Simulation summary

* Sr2TiO4 in the Ruddlesden-Popper structure, monodomain I4/mmm phase under (001) epitaxial strain of -0.5%, referred to ideal Ruddlesden-Popper axes a ≤ b, fixed-strain response at 0 K: DFT (LDA) (remark: the same calculation in r2SCAN+rVV10 missed its lab check) mean zero-frequency dielectric permittivity ε(0) 44.5, out-of-plane ε(0) 19.1, static dielectric constant along a 57.1, static ε_r along b 57.1, static relative permittivity along the c axis 19.1
* pair of neutral Al and Kr atoms in vacuum, lowest electronic state found, relative to the separated-atom limit: scalar-relativistic ωB97M-V (remark: not checked against measurements) interaction energy at a separation of 0.5 Å 979.9 eV, interaction energy at a separation of 0.6 Å 563.8 eV, interaction energy at a separation of 0.7 Å 333.8 eV, interaction energy at a separation of 0.8 Å 211.0 eV, interaction energy at a separation of 0.9 Å 141.4 eV, interaction energy at a separation of 1 Å 98.28 eV
* TiN in Fm-3m, dissolved Zn, rich limits set by the pure elements or spontaneous vacancies, ignoring other compounds: DFT-r2SCAN (remark: this method missed its lab check) equilibrium activation energy for diffusion by the N vacancy mechanism, relative to its most stable site (Ti-rich limit) 4.18 eV, equilibrium activation energy for diffusion by the N vacancy mechanism, relative to its most stable site (N-rich limit) 10.83 eV
* a free-standing (001) film of 6 cation layers cut from antipolar orthorhombic (Pbca) HfO2, indexed on a 10.0 × 5.2 × 5.0 Å cell, at +1.5% biaxial strain, bare: one-shot HSE06 on r2SCAN+rVV10 orbitals and geometries (remark: not checked against measurements) surface energy γ (mean of both faces, relative to the equally strained crystal) 1.79 J m-2, energy above the unstrained bulk P21/c phase 577.9 meV per cation, E_bulk(parent crystal, same strain) − E_bulk(monoclinic P21/c, unstrained) 79.2 meV per cation
* the gas-phase dissociation SiOCl(OH)⁺ → SiO(OH)⁺ + Cl: ωB97M-V//ωB97X-D3(BJ) (remark: not checked against measurements) 0 K dissociation energy 3.14 eV
* w-AlN:Sc with Sc at 27.1% of cation sites, zero pressure, one Al35Sc13N48 SQS, single-domain state: DFT-HSE06 elastic tensor component C11 329 GPa, elastic tensor component C12 147 GPa, elastic tensor component C13 131 GPa, elastic tensor component C33 240 GPa, elastic tensor component C44 106 GPa
* gaseous Mg(iPr-amd)2, iPr-amd: N,N'-diisopropylacetamidinato: PBE0-D3(BJ) distance from the central Mg to the ligand N atom 2.048 Å, intrinsic atomic orbital charge on the central Mg 1.56 e, Q_Bader of the central Mg 1.72 e
* atomic Cl adsorbed on bare cubic TaN(100), distorted, θ = 0.65 nm⁻²: r2SCAN+rVV10 (remark: the thin slab distorts; the surface is metastable, as it has a lower form) net atoms-in-molecules (Bader) charge on the adsorbate -0.68 e, work function shift upon adsorption 0.43 eV, modulus of the adsorbate's Hirshfeld-projected spin magnetic moment 0.00 μB
* InAs (001) (clean, c(4x4) beta reconstruction), reaction 2 As (top layer) → As2(g) + a dimer vacancy (desorption of a group V dimer) at the two atoms of one dimer (bare As and bare As), central dimer of the block, 1.48 nm² surface cell: r2SCAN+rVV10 (remark: for the first to leave a perfect terrace) ΔE_ZPE of the reaction, with the products at infinite separation -0.03 eV
* methylated amorphous SiO2 (a model of SiOCH), with 2.8 Si-CH3 and 1.4 OH per nm², trihydrido(trimethylamine)aluminium adsorbed, 1.45 nm² cell: transition-state theory on r2SCAN+rVV10 (remark: not checked against measurements; one patch of a glass that a learned potential made; the slab may have a lower form) Arrhenius E_a for molecular desorption at 250 °C 0.66 eV, log10 of the attempt frequency for molecular desorption in s⁻¹ at 250 °C 16.5, log10(k_des/s⁻¹) for molecular desorption at 150 °C 8.6, log10(k_des/s⁻¹) for molecular desorption at 250 °C 10.1, log10(k_des/s⁻¹) for molecular desorption at 350 °C 11.1, log10(k_des/s⁻¹) for molecular desorption at 450 °C 11.8
* thermal ALD-Ir on Ir(111) (precursor: Ir(MeCp)(chd), reactant: HCHO), doses: 10 Pa for 2 s then 100 Pa for 10 s, with 5 s purges, chd: 1,3-cyclohexadiene: a mean-field microkinetic model on optB88-vdW//rev-vdW-DF2 (worse than guessing on published processes) (remark: this model missed its lab check; the model has no sink for the precursor's carbon, so any that stays limits growth; no growth of Ir, with solid C favoured; that may be false, as this functional puts deposition too far uphill; not yet steady) net Ir loading per cycle at T = 100 °C 0.00 atoms/nm²
* initially bare Al(100), after adsorbing 6.3 H per nm², removal of one surface atom as Al(g), 1.27 nm² cell: rev-vdW-DF2//r2SCAN+rVV10 (remark: not checked against measurements; an upper bound) removal energy at the easiest site found, with any ligands taken from the surface 3.85 eV
* magnesium monoxide, phosphorus at the magnesium position: DFT-HSE06 (remark: the host's gap may be too narrow) (3+/1+) transition level above the valence band 3.39 eV, (3+/1+) transition level below the conduction band 3.15 eV
* layered hexagonal (held flat) Al0.67Sc0.33N with P on 8.33% of the anion sites, zero stress, one Al32Sc16P4N44 special quasirandom structure (SQS): r2SCAN+rVV10 mean Bader charge on Al atoms 2.49 e, mean Bader charge on Sc atoms 1.84 e, mean Bader charge on N atoms -2.31 e, mean Bader charge on P atoms -1.98 e
* gas-phase reaction InMe2(OiPr) → InHMe2 + Me2CO: transition-state theory on ωB97M(2)//PBE0-D3(BJ) (remark: not checked against measurements) log10 of the high-pressure-limit rate constant in s⁻¹ at 200 °C 1.2, log10 of the high-pressure-limit rate constant in s⁻¹ at 300 °C 3.3, log10 of the high-pressure-limit rate constant in s⁻¹ at 400 °C 4.8
* rhodium aluminide in Pm-3m, C_i diffusion: RPBE + harmonic transition-state theory on rescaled r2SCAN geometries and vibrations (remark: not checked against measurements) log₁₀ D (D in m²/s) at 100 °C -11.4, log₁₀ D (D in m²/s) at 400 °C -9.2, log₁₀ D (D in m²/s) at 800 °C -8.1, Arrhenius activation energy E_a of diffusion at 400 °C 0.38 eV, log10 D_0 (D_0 in m²/s, T = 400 °C) -6.3
* 4H-carborundum, tungsten at the silicon position, quasi-cubic Si site, spin moment 0 μB in charge state +2 and 1 μB in charge state +1: DFT-r2SCAN (remark: such energies were too low in their lab check) vertical photoluminescence energy for electron capture at charge +2 1.55 eV, vertical photoionisation energy for electron release from charge state +1 2.16 eV, E_em^vert (h⁺ capture, initial q = +1) 0.45 eV, E_abs for hole photoemission to the valence band from q = +2 (vertical) 1.06 eV
* amorphous Al2O3 with 7.2 OH per nm², reaction Mo(C6H6)2 → Mo(C6H6)* + C6H6 at a full inhibitor layer of (dimethylamino)trimethylsilane (bound by SiMe3(NMe2) + H* → SiC3H9* + C2H7N; 2.7 per nm²), less one molecule per cell,, 1.11 nm² cell, gas at 10 Pa: transition-state theory on rev-vdW-DF2//r2SCAN+rVV10 (remark: not checked against measurements; a structure isn't fully relaxed; from a constrained structure, not a true saddle; one patch of a glass that a learned potential made; the slab has a lower form; the true top may be higher; with estimated vibrations) log10 of the reaction probability per impingement at T = 250 °C -14.8
* non-crystalline In–Ga–Zn oxide with [In]:[Ga]:[Zn] = 2:1:1, Ga atom (bonded to 4 O; 3.94 Å from the defect) at interstitial H (charge -1; as H on metal; nearest metals Ga at 1.8 Å, In at 2.0 Å, Zn at 2.5 Å, In at 3.1 Å and Ga at 3.2 Å): HSE06 on r2SCAN geometries (remark: such values missed their lab check; a learned potential made the glass; usually not the lowest form at this charge) ⁷¹Ga quadrupolar coupling constant C_Q -16.2 MHz
* gaseous TaCl5(NH3)⁻, doublet, anion of: amminepentachlorotantalum: ωB97X-D3(BJ) minimum Ta–Cl distance between central atom and ligand 2.347 Å, maximum Ta–Cl distance (central atom to ligand) 2.424 Å, r(Ta-N) 2.305 Å, smallest ∠(Cl–Ta–Cl) 87 degrees, widest angle at tantalum between two Ta–Cl bonds 167 degrees, smallest Cl–Ta–N bond angle 79 degrees
* hydroxylated (-111)-oriented monoclinic ZrO2 surface with 4.5 × 10¹⁴ bridging OH/cm², band of the rock of CH3 bonded to Si (the highest in wavenumber of 3 such; 3 modes per cell) at the reacting site after the step O-H* + SiMe3(NMe2) → O-SiMe3* + HNMe2, 1.3 nm² supercell: r2SCAN+rVV10 (remark: not checked against measurements; the product may have lower forms) infrared intensity per cell for polarization perpendicular to the surface 1.5 km/mol
* gaseous InF2Cl: PBE0-D3(BJ) total dipole moment 1.22 D, E(HOMO) -9.91 eV, theoretical HOMO–LUMO gap 6.70 eV, ZPVE 11.9 kJ mol⁻¹, standard molar entropy at 298 K 327 J/(mol K), ω of the strongest IR band (harmonic) 625 cm^-1
* surface reaction H2(ad) → 2 H(ad) on Ru(0001) with coadsorbed acetylacetonate (acac) at 1.9 nm⁻², 1.59 nm² cell, acac: acetylacetonate: RPBE//rev-vdW-DF2 reverse reaction barrier with respect to separately adsorbed products 0.64 eV, E_a,app (from the gas-phase reactant) -0.06 eV
* O vacancy decorated with 2 H atoms near the amorphous Al2O3/amorphous InGa3Zn2O8 interface, distance from interface 1 into the amorphous InGa3Zn2O8: 0.3 Å: DFT-HSE06 (remark: one site in one model) net spin moment of the cell at charge 0 0.00 μB
* m-HfO2(001)/a-SiO2 heterostructure, O atom (bonded to 3 Hf at 2.07 to 2.10 Å; 2.8 Å from the defect's centre; 3.2 Å into the monoclinic HfO2 from the interface) at an O vacancy with added 2 H (charge 0; 1.2 Å into the monoclinic HfO2 from the interface) in a stack: DFT-HSE06 (remark: one small model of the interface) IAO partial charge on O in the ground state -0.75 e
* zinc monoselenide, gallium at the zinc position, each chemical potential set to the energy per atom of the pure element: rev-vdW-DF2 with HSE06 band edges (remark: not checked against measurements) defect formation enthalpy with the Fermi energy at midgap 0.32 eV, thermodynamically stable charge state at E_F = E_VBM + E_g/2 1 e
* gaseous SiH2(nPr), name: dihydrido(propyl)silicon: r2SCAN-D4//ωB97X-D3(BJ) (remark: not checked against measurements) vertical ionization energy 8.06 eV, IP_ad 7.05 eV, VEA 0.55 eV, vertical detachment energy (VDE) of the anion 1.54 eV
* wurtzite Zn0.67Mg0.33O with Al on 8.33% of the cation sites and compensating vacancies on 4.17% of the cation sites, stress-free, one quasi-random Zn26Mg16Al4O48 cell, single domain: DFT-HSE06 (remark: not checked against measurements) elastic tensor component C11 200 GPa, elastic tensor component C12 106 GPa, elastic tensor component C13 93 GPa, elastic tensor component C33 160 GPa, elastic tensor component C44 46 GPa
* gaseous Sb(SiMe3)3, name: tris(trimethylsilyl)antimony: binary-encounter-Bethe (BEB) theory on Hartree-Fock orbitals with an ωB97M-V threshold (remark: not checked against measurements) total electron impact ionisation cross-section at 50 eV 39.6 Å², total electron impact ionisation cross-section at 70 eV 40.9 Å², total electron impact ionisation cross-section at 100 eV 38.8 Å², total electron impact ionisation cross-section at 200 eV 29.7 Å², total electron impact ionisation cross-section at 500 eV 16.9 Å², total electron impact ionisation cross-section at 1000 eV 10.1 Å²
* Ti(CH3)Cl2* → TiCl2* + CH3* reaction on aluminum-terminated γ-TiAl(110): RPBE//rev-vdW-DF2 (remark: this method puts whole depositions too far uphill; may include the slab's own magnetism) ΔE of reaction with adsorbates at infinite separation 0.08 eV
* Al/Co-terminated CoAl(110) with adsorbed CH3NHCH2: optB88-vdW//rev-vdW-DF2 (remark: the same calculation in rev-vdW-DF2 missed its lab check) formation energy referenced to gas-phase CH4, NH3 and H2 1.22 eV
* clean RuO2(110) surface, surface O atom (bonded to 3 Ru; 3.2 Å below the surface's top heavy atom; one of 6 alike): r2SCAN on r2SCAN+rVV10 geometries O Bader charge (ground state) -0.81 e, atoms-in-molecules (AIM) charge on O with the core vacancy present and its charge counted -0.61 e